First-principles data

At the r2SCAN+rVV10 level, Mg<sub>2</sub>SSe<sub>2</sub>Zn (Cc, monoclinic) shows a formation energy of -1.28 eV/atom.